First-principles data

* MoNbAs2 (P-3m1), (10-10) surface, 14.4 Å film: RPBE (remark: doubtful: it includes the strain energy of another functional's geometry) specific surface energy 1.18 J/m2
* lanthanum yttriate (010) surface (P2<sub>1</sub>/m), 7.5 Å thick film: rSCAN (remark: doubtful: it includes the strain energy of another functional's geometry) specific surface energy 1.24 J/m2
* fluorite-type lutetium dihydride (110) surface (Fm-3m), 3.5 Å thick film: DFT-PBE (remark: doubtful: it includes the strain energy of another functional's geometry) specific surface energy 1.15 J/m2
* In<sub>2</sub>NP (110) surface (Pmc2<sub>1</sub>), 6.6 Å thick film: WC (remark: doubtful: it includes the strain energy of another functional's geometry) specific surface energy 0.72 J/m2
* alpha-quartz-type beryllium difluoride (0001) surface, 5.2 Å thick film: DFT (LDA) (remark: doubtful: it includes the strain energy of another functional's geometry) specific surface energy 1.04 J/m2
* LaAgO<sub>2</sub> (11-20) surface (P6<sub>3</sub>/mmc), 3.8 Å thick film: MACE-MPA-0+D3(BJ) (machine-learned potential) specific surface energy 0.86 J/m2
* TaNb<sub>3</sub>V<sub>2</sub>C<sub>6</sub> (100) surface (C2/m), 4.6 Å thick film: DFT (r2SCAN) (remark: doubtful: it includes the strain energy of another functional's geometry) specific surface energy 3.25 J/m2
* TaNbAsP (010) surface (Imm2), 6.8 Å thick film: PET-OMat-S (machine-learned potential) specific surface energy 2.38 J/m2
* nickel (111) surface, 4.1 Å thick film: DFT-PBEsol (remark: doubtful: it includes the strain energy of another functional's geometry) specific surface energy 2.29 J/m2 [experiment: Ni (Fm-3m): mean surface energy 1.81 J/m² (solid-vapor, at the melting point)]
* AlB2-type yttrium diboride (11-20) surface (P6/mmm), 6.5 Å thick film: DFT-PBEsol specific surface energy 2.34 J/m2
* tetragonal diiron arsenide (100) surface (P4/nmm), 7.3 Å thick film: DFT (r2SCAN) (remark: doubtful: it includes the strain energy of another functional's geometry) specific surface energy 1.13 J/m2
* niobium(III) nitride (110) surface (I4<sub>1</sub>md), 13.4 Å thick film: MACE-MPA-0+D3(BJ) (machine-learned potential) specific surface energy 3.33 J/m2
* HfVO4 (Cmmm), (010) surface, 13.2 Å film: DFT-PBEsol specific surface energy 0.65 J/m2
* WGeSi (I4mm), (110) surface, 6.9 Å film: DFT (LDA) (remark: doubtful: it includes the strain energy of another functional's geometry) specific surface energy 2.28 J/m2
* InGaSb<sub>2</sub> (11-20) surface (P3m1), 4.5 Å thick film: PET-OMAD-S (machine-learned potential) specific surface energy 0.38 J/m2
* Ga<sub>2</sub>NAs (11-20) surface (P3m1), 5.4 Å thick film: DFT (r2SCAN) specific surface energy 0.41 J/m2